Calculated properties

ZnNi5 (space group P-62m) | MS-PBEl | N(E) within ~0.2 eV of E_F: 1.087 states/eV per atom | near-E_F spin polarization: -63.24 % | maximum local spin moment: 0.571 μ_B
Cu2SrSnSe4 (space group I-42m), at 2 GPa | HSE | calculated lowest direct band-gap energy E_dir: 1.271 eV
CrH6Rb3 (space group Fm-3m, No. 225) | B1WC | total magnetic moment per atom: 0.30 Bohr magnetons per atom
CrCs2F5 (space group P4/mmm, No. 123) | HSE | total magnetic moment per atom: 0.00 Bohr magnetons per atom